First-principles data

- Fe<sub>2</sub>Ir<sub>4</sub>GaAl (P4/mmm), neutral gallium antisite on the iridium site, 32-atom host supercell: DFT-PBEsol mean outward shift of the defect site's first shell of neighbours 0.017 Å, largest shift of a host atom 0.077 Å